orthorhombic V4MgO10 [Amm2] by r2SCAN+U => maximum phonon frequency 1121 cm⁻¹, highest Γ-point LO phonon wavenumber 1116 cm⁻¹, phonon band centre 415 cm⁻¹, θD (from mean phonon frequency) 797 K, largest gap in the phonon spectrum 50 cm⁻¹, zero-point vibrational energy 77.2 meV/atom
Zr5Sn3B [P63/mcm] by PBEsol + SOC => ⟨v_F²⟩^(1/2) 0.29 ×10⁶ m/s, ω_log 16 meV, root-mean-square phonon energy ħω_2 weighted by electron–phonon coupling 22 meV, electron-phonon coupling constant λ times mean square phonon energy 180 meV², phonon energy ħω where cumulative λ(ω) reaches λ/2 15 meV, highest phonon energy ħω_max 63 meV
monoclinic KZn4B3O9 [P2/c] by DFT-r2SCAN => energy above the convex hull 14 meV/atom, atomization energy per atom 5.12 eV/atom, density 3.69 g/cm^3
triclinic BiGeF5 [P1], CB electrons by r2SCAN + SOC => thermoelectric power (TEP) at 600 K with doping of 1e+18 per cubic centimetre -704 μV/K, thermoelectric power (TEP) at 600 K with doping of 1e+19 per cubic centimetre -506 μV/K, thermoelectric power (TEP) at 600 K with doping of 1e+20 per cubic centimetre -309 μV/K, thermoelectric power (TEP) at 600 K with doping of 1e+21 per cubic centimetre -118 μV/K
monoclinic Ag2B2SeS3 [C2] by DFT-r2SCAN => single-crystal elastic constant C44 25.2 GPa, single-crystal elastic constant C55 25.6 GPa, single-crystal elastic constant C66 30.7 GPa, single-crystal elastic constant C15 -10.4 GPa, single-crystal elastic constant C25 2.0 GPa, single-crystal elastic constant C35 -3.4 GPa
MgPd3O6 [Cmmm] by DFT-r2SCAN => static εr 17
tetragonal MgNaSb [P4/nmm] by r2SCAN + SOC => thermoelectric power of the undoped crystal parallel to the a axis at 600 K -55 μV/K, thermoelectric power of the undoped crystal parallel to the a axis at 900 K -80 μV/K, thermoelectric power of the undoped crystal parallel to the c axis at 600 K -743 μV/K, thermoelectric power of the undoped crystal parallel to the c axis at 900 K -587 μV/K
monoclinic BaSb3 [C2/m] by HSE06 + SOC => undoped Seebeck coefficient at room temperature 6 μV/K, undoped Seebeck coefficient at 600 K 4 μV/K, undoped Seebeck coefficient at 900 K -5 μV/K